Formula, Symmetry, System, Method, Result
Ga2InB3N6, P-62m, -, HSE06+D3, calculated lowest direct bandgap 1.973 eV
KBaHgBi, F-43m, -, TPSS, calculated lowest direct bandgap 1.010 eV
GeSSeSn, P2₁/m, +1% biaxial strain in the (001) plane, SCAN, calculated lowest direct bandgap 1.288 eV
F₄Nb₃O₈V, Pmm2, on the lattice of TaNb3O8F4, evGW0@r2SCAN, calculated lowest direct bandgap 3.333 eV
CuGaP₂Se₆, P3̄1c, -, B3LYP, calculated lowest direct bandgap 1.597 eV
AsGeHNa₂, P2₁/m, -, hybrid DFT (HSE06), calculated lowest direct bandgap 1.238 eV
C₆N₆Na₂Pt, P3̄1m, -, hybrid DFT (HSE06), calculated lowest direct bandgap 7.289 eV
C14H14Cl2N2OHg, P-1, on the lattice of C14H14Cl2N2OZn, M06-2X, calculated lowest direct bandgap 5.309 eV
H₂KO₆RbS₂, P1, -1.5% uniaxial strain along [001], hybrid DFT (HSE06), calculated lowest direct bandgap 6.526 eV; E(ε) − E(0) 0.379 meV per atom; longitudinal stress in uniaxial tension (+) or compression (−) -0.344 GPa
BH₅IN, Cmc2₁, -, r2SCAN+D3(BJ), calculated lowest direct bandgap 4.933 eV
Sn2Hg2S3Te, R3m, on the lattice of Pb2Hg2S3Te, hybrid DFT (HSE06), calculated lowest direct bandgap 0.968 eV
MgSSe₄Zn₄, R3m, +1.5% biaxial strain in the (10-10) plane, evGW0@PBEsol, calculated lowest direct bandgap 2.565 eV